Simulation summary

compound & space group & system & theory & density of states within about 0.2 eV of the Fermi energy [states/eV per atom] & spin polarization near EF [%] & maximum local spin moment [μB] \\
\hline
chromium iron antimonide (CrFe3Sb4) & P-3m1, trigonal & (10-10) slab, film thickness 3.4 Å & TM & 0.606 & -51.86 & 3.624 \\